Simulation summary

| Crystal | Symmetry | System | Method | Remark | Result |
|---|---|---|---|---|---|
| pair of neutral F and Mo atoms in vacuum | - | lowest electronic state found, spin-unrestricted | scalar-relativistic r²SCAN | - | number of unpaired electrons (n_α − n_β) at r = 0.2 Å 1; number of unpaired electrons (n_α − n_β) at r = 0.25 Å 1; number of unpaired electrons (n_α − n_β) at r = 0.3 Å 1; number of unpaired electrons (n_α − n_β) at r = 0.35 Å 1; number of unpaired electrons (n_α − n_β) at r = 0.4 Å 1; number of unpaired electrons (n_α − n_β) at r = 0.45 Å 1 |
| surface reaction CHCHCHCHCH(ads) → CHCHCCHCH(ads) + H(ads) on C49-TiSi2(021) with Si termination (lattice parameters a < c < b) | - | - | rev-vdW-DF2 | the barrier may be too low, as DFT didn't follow the whole path | carbon-hydrogen distance in the activated complex (bond being broken) 1.64 Å; ν‡ (magnitude of the imaginary frequency, fixed slab) 419 cm^-1; net QTAIM charge on the adsorbate in the transition state -2.91 e; zero-point vibrational energy correction to the forward reaction barrier -0.17 eV |
| Si–O bond cleavage in SiH3–OSiH3 (hydrogen silsesquioxane cluster model) by HF with H3O⁺ in aqueous solution | - | 3 further explicit waters, etchant at 1 mol/L, its parts already together, associative path | PBE0-D3(BJ)/SMD//B3LYP-D4 | this method missed its lab check | free energy of activation ΔG_act (25 °C, max. rise from reactants or any prior minimum) 55.3 kJ mol⁻¹; log10 of the per-bond transition state theory rate in s⁻¹ at 25 °C with 1 M preformed etchant complex 3.1 |
| HfO2 (polar orthorhombic, No. 29) doped with Ba and Mo on 6.25% and 6.25% of the cation sites respectively | - | stress-free, one quasi-random Hf28Ba2Mo2O64 cell | DFT-r2SCAN | not checked against measurements; uncertain, as one strain is very soft | bulk modulus K (VRH) 133 GPa; shear modulus (Voigt–Reuss–Hill average) 73 GPa |
| clean W(110) | - | reaction [CH2O]* + Mo(NtBu)2(NMe2)2 → NMe2* + [CH2O]Mo(NtBu)2(NMe2)* (Mo(NtBu)2(NMe2)2 = bis(tert-butylimido)bis(dimethylamido)molybdenum) at a full inhibitor layer of trimethoxy(propyl)silane (bound by Si(nPr)(OMe)3 → SiC5H13O2* + CH2O* + ½ H2; 2.0 per nm²), less one molecule per cell,, 1.48 nm² cell, gas at 10 Pa | transition-state theory on r²SCAN+rVV10 | not checked against measurements; an unconfirmed saddle; the reference layer relaxed to a lower form; with estimated vibrations | log10 A (s⁻¹), reaction from the adsorbed state, 250 °C 13.1; log10 of the rate constant from the adsorbed state in s⁻¹ at 250 °C -0.3 |
| monoclinic hafnium(IV) oxide | - | C_O–C_O center, charge -2, on the O site with 4 Hf at 2.14 to 2.25 Å and the O site with 3 Hf at 2.04 to 2.14 Å, atom: C with 1 C at 1.55 Å and 4 Hf at 2.10 to 2.72 Å, part of the defect | r²SCAN ΔSCF | such values missed their lab check | C 1s core-level binding energy shift relative to interstitial C in charge state +4 -10.79 eV; initial-state contribution to the C 1s core-level shift relative to interstitial C in charge state +4 -9.30 eV; C 1s XPS shift due to final-state effects (referenced to interstitial carbon in the +4 charge state) -1.49 eV |
| amorphous multicomponent oxide with In, Ga and Zn cations in a mole ratio of 2:1:1 | - | Ga atom (bonded to 4 O; 3.31 Å from the defect) at an O vacancy (charge +2; the missing O was bonded to 2 Ga and 1 Zn; nearest metals Zn at 2.0 Å, Ga at 2.2 Å, Ga at 2.3 Å, Ga at 2.5 Å and Ga at 3.3 Å) | DFT-r2SCAN | not checked against measurements; a learned potential made the glass; without the cell's charged background, about 0.2 eV higher per unit of positive charge; with the core hole its sign may differ | Ga 1s binding energy shift in the initial-state approximation, relative to the Ga mean in the pristine film -0.07 eV; initial-state Ga 1s core-level binding energy shift relative to the same atom in the defect-free structure 0.06 eV |
| zinc monoxide | - | Zn_i–N_O center, charge +2, spin 1/2, about C1 symmetry, nucleus: N with 5 Zn at 1.97 to 2.20 Å, part of the defect and with the most spin | PBEsol on HSE06 geometries | - | ¹⁴N Fermi contact hyperfine constant 12.7 MHz; axial part b of the ¹⁴N hyperfine interaction (A∥ = a_iso + 2b) 18.5 MHz; ¹⁴N nuclear quadrupole coupling constant 2.07 MHz; spin density integrated over the atom's Voronoi cell 0.407 electrons |
| zinc-blende GaAs | F-43m | I on As's site, charge +2, no free-carrier scattering, 1e20 defects/cm³ | r²SCAN + T-matrix and Boltzmann transport | this method missed its lab check on dopants that give free carriers; the defect's scattering is probably a little low | LTC at 300 K with the defect modelled solely by changes in interatomic force constants 26.3 W/(m·K) |
| Co(C2H5)Cl(a) → Co(C2H4)Cl(a) + H(a) on the Co(0001) facet | - | - | harmonic transition-state theory on r²SCAN+rVV10//rev-vdW-DF2 | the same calculation in rev-vdW-DF2 missed its lab check on barriers | log10(k_f/s⁻¹) at 200 °C 7.4; log10(k_f/s⁻¹) at 300 °C 8.3; log10(k_f/s⁻¹) at 400 °C 8.9; common logarithm of the rate constant of the back reaction in s⁻¹ per site, at 300 °C and unit coverages 4.5 |
| indium zinc oxide (amorphous, 5 In per 1 Zn) | - | Zn atom (bonded to 5 O at 2.02 to 2.07 Å), defect-free, quenched sample 1 | DFT-r2SCAN | such values missed their lab check; a learned potential made the glass | ⁶⁷Zn NMR quadrupolar coupling parameter C_Q 17.8 MHz; quadrupole asymmetry parameter η 0.20 |
| glassy InGaZnO4 | - | O atom (neighbours Ga at 1.84 Å (which has 4 O), Ga at 2.09 Å (5 O), Zn at 2.25 Å (5 O), In at 2.25 Å (6 O)), defect-free, quenched sample 1, 1 eV broadening, energy scale calibrated to ZnO's measured peak | LAK with a full core hole on r²SCAN geometries | not checked against measurements; a learned potential made the glass | σ_peak (O K-edge absorption, 1st of 2 peaks) 1.15 Mb; X-ray absorption cross-section σ at the 2nd of 2 O K-edge peaks 0.87 Mb |
| indium zinc oxide (amorphous, 1 In per 2 Zn) | - | metal with a share of the trapped electrons at an O vacancy holding one H (charge -1; with two electrons trapped on metals) | LAK on r²SCAN geometries | such values missed their lab check, which had only other elements; a learned potential made the glass; most sites may ionize in a larger cell; most sites are probably less stable than at charge +1 | mean magnitude of the ¹¹⁵In quadrupolar coupling constant C_Q over 7 sites where that atom is In 260 MHz; lower end of the range of ¹¹⁵In C_Q magnitudes at 7 indium sites 213 MHz; largest ¹¹⁵In NMR quadrupolar coupling magnitude C_Q among 7 sites where the atom in question is indium 294 MHz; 1σ scatter of absolute ¹¹⁵In C_Q values over 7 sites occupied by In 27 MHz |
| a-SiO2 with a surface OH coverage of 4.1 per nm² | - | reaction O-[C4H12NSi]* + Ru(acac)3 → O-Ru(acac)2* + [C4H12NSi]acac (Ru(acac)3 = tris(acetylacetonato)ruthenium) at a full inhibitor layer of bis(dimethylamino)dimethylsilane (bound by SiMe2(NMe2)2 + H* → SiC4H12N* + C2H7N; 2.1 per nm²), 1.45 nm² cell | optB88-vdW//r²SCAN+rVV10 | not checked against measurements; a higher saddle may lie on the way; one patch of a glass that a learned potential made; the slab has a lower form | apparent barrier (transition state vs. separated reactants) 2.48 eV |
| SiH2CH3 adsorbed on Ni/Si-terminated NiSi(111) | - | - | rev-vdW-DF2 | - | shortest Si-Si bond length at the adsorbate/surface interface 2.36 Å; d(C–H) in the adsorbate 1.10 Å; d(C–Si) in the adsorbate 1.88 Å; d(Si–H) in the adsorbate 1.50 Å |
| clean Ir(111) | - | C atom (in CH3; bonded to 3 H, and to Ir of the surface) of the adsorbed product of the step NMe2* → NMe* + CH3* (earlier: NMe2 is adsorbed alone), coverage 0.98 per nm² | PBEsol ΔSCF on r²SCAN+rVV10 geometries | not checked against measurements; the product may have lower forms | core-level C 1s binding-energy shift (relative to C bonded to 3 H and N in gaseous HNMe2, after adding the adsorbate-free surface's work function) -2.92 eV |
| bixbyite diindium trioxide | - | Be_In, C2-symmetric In site, charge -1, Be relaxed off the site, no free-carrier scattering | r²SCAN + T-matrix and Boltzmann transport | this method missed its lab check on dopants that give free carriers; the defect's scattering is probably a little low | 300 K lattice thermal conductivity at a defect density of 1E17 cm-3 13.4 W/(m·K); lattice thermal conductivity at 300 K for a defect concentration of 1 × 10¹⁸ cm⁻³ 13.4 W/(m·K); phonon contribution to the thermal conductivity at 300 K with 1 × 10¹⁹ defects per cm³ 13.1 W/(m·K); phononic thermal conductivity at 300 K with 1 × 10²⁰ defects per cubic centimeter 11.3 W/(m·K); phononic thermal conductivity at 300 K with 1 × 10²¹ defects per cubic centimetre 6.75 W/(m·K) |
| reaction C2H2* → 2 CH* on Ni-terminated δ-Ni2Si(100) (axes b < a < c) | - | - | optB88-vdW//rev-vdW-DF2 | not checked against measurements | ΔE_rxn (species adsorbed separately) 0.66 eV |
| Ge(100)-(2×1) with one SH and one H on each dimer, all SH on the same side of the dimer row | - | etch step (*Ge)2(*GeH)Ge(SH) + HF(g) + HF(g) → (*Ge)2(*GeH)GeF + HF(g) + H2S(g) (HF replacing SH, with a second HF as the proton's relay), at a site where one Ge atom starts bonded to S at 2.26, Ge at 2.45, Ge at 2.46, Ge at 2.50 Å, 1.28 nm² cell | transition-state theory on rev-vdW-DF2//r²SCAN+rVV10 | r2SCAN+rVV10 missed its lab check on barriers; the products lie above the transition state | log10 of the rate constant (s⁻¹) from the adsorbed state at 25 °C 0.8; log10 of the rate constant (s⁻¹) from the adsorbed state at 250 °C 5.5; log10 of the rate constant (s⁻¹) from the adsorbed state at 600 °C 8.0 |
| gas-phase dissociative ionization e⁻ + Ru(EtCp)Me(CO)2 → RuMe(CO)2⁺ + EtCp + 2 e⁻ | - | - | B2GP-PLYP-D3(BJ)//ωB97X-D3(BJ) | not checked against measurements | thermochemical threshold E_th(0 K) 11.82 eV |
| bond scission of adsorbed Al(C2H5)(CH3) that gives Al(C2H5)* and CH3* on the Al-terminated (110) surface of Al3Ta | - | - | RPBE//rev-vdW-DF2 | this method puts whole depositions too far uphill | ΔE_rxn (species adsorbed separately) 0.16 eV |
| amorphous MoO3 with 4.1 OH per nm² (a model of molybdenum's native oxide) | - | H2 adsorbed, 1.46 nm² cell | ωB97M-V//r²SCAN+rVV10 | not checked against measurements; one patch of a glass that a learned potential made | molecular E_ads, negative for exothermic adsorption -0.12 eV |
| cyclo[C(CHCH)CHCHCHCHCH] adsorbed on Ru(10-11) | - | - | rev-vdW-DF2 | - | net Bader charge of the adsorbate -0.80 e; ΔΦ upon adsorption (1 adsorbate per 0.93 nm²) -0.98 eV; highest harmonic vibrational frequency of the adsorbate 3085 cm^-1 |
| product complex for the gas-phase ligand-exchange reaction AlH(CH3)2 + SiH2Cl2 → AlH2(CH3) + SiHCl2CH3 | - | singlet | PBE0-D3(BJ)//ωB97X-D3(BJ) | not checked against measurements | ΔH_298 with respect to the isolated reactants -52.1 kJ mol⁻¹ |
| the reaction N2H4* → NH2NH* + H* on Mo(110) precovered with 8.9 Cl per nm² | - | 1.12 nm² cell | harmonic transition-state theory on r²SCAN+rVV10//rev-vdW-DF2 | the same calculation in rev-vdW-DF2 missed its lab check on clean surfaces' barriers; the layer rearranges into a higher form than its reference, and a lower one may exist; the barrier may be too high, as the path starts above the reactants' lowest state | log10(k_f/s⁻¹) at 200 °C 5.2; log10(k_f/s⁻¹) at 300 °C 6.6; log10(k_f/s⁻¹) at 400 °C 7.6; common logarithm of the rate constant of the back reaction in s⁻¹ per site, at 300 °C and unit coverages -0.7 |
| Bi at the Σ3 (111)[1-10] symmetric tilt grain boundary in fcc Cu | - | one solute atom per 0.66 nm² | RPBE | the same calculation in r2SCAN missed its lab check | segregation energy at the preferred site with respect to the substitutional position in bulk Cu (negative = exothermic) 0.03 eV |
| isolated Ni adatom on an unsupported GaS monolayer | - | - | rev-vdW-DF2 | not checked against measurements | binding energy of the free neutral atom to the sheet (positive if bound) 3.17 eV |
| gaseous BOF⁻ | - | doublet, anion of: fluorooxoboron | ωB97X-D3(BJ) | the ion is at best metastable | Hirshfeld charge q(B) -0.16 e; Hirshfeld charge q(O) -0.57 e; Hirshfeld charge q(F) -0.27 e; net Hirshfeld spin population at the B site 0.77; net Hirshfeld spin population at the O site 0.12; net Hirshfeld spin population at the F site 0.11 |
| B-substituted rutile TiO2 with interstitial hydrogen (8-f.u. supercell, 1 B_Ti, 1 H_i) | - | lowest arrangement found, stress-free, space group P1, the ideal rutile cell's axes a ≤ b, single domain at 0 K and fixed strain | DFT (LDA) | the same calculation in r2SCAN+rVV10 missed its lab check; the cell is polar, so this may be a frozen ferroelectric's response; undoped rutile TiO2 comes out much too soft | smallest principal static dielectric constant ε_s,min 58.0; middle eigenvalue of ε_static 63.7; largest eigenvalue of the static dielectric tensor 102 |
| gas-phase dissociative ionization e⁻ + GaMeBr2 → GaBr2 + CH3⁺ + 2 e⁻ | - | - | r²SCAN-D4//ωB97X-D3(BJ) | not checked against measurements | thermochemical threshold E_th(0 K) 13.01 eV |
| one Ga atom on an ideal, vacancy-free GaS ML membrane (freestanding) | - | at the transition state for passing through | r²SCAN+rVV10 | - | out-of-plane distance from the centre plane of the sheet 0.63 Å; Ga Bader charge 0.33 e; Hirshfeld magnetic moment of Ga 0.14 Bohr magnetons; spin moment of the whole cell (N↑ − N↓) 1 Bohr magnetons; nearest-neighbor Ga–S distance 2.29 Å; shortest Ga-Ga distance 2.39 Å |
| pair of neutral K and Tl atoms in vacuum | - | lowest electronic state found, classical scattering by the repulsive part of the potential, by centre-of-mass energy | scalar-relativistic PBE0 | not checked against measurements | σ_MT(E = 100 eV) 4.84 Å²; σ_MT(E = 300 eV) 2.91 Å²; σ_MT(E = 1000 eV) 1.57 Å²; σ_MT(E = 3000 eV) 0.813 Å² |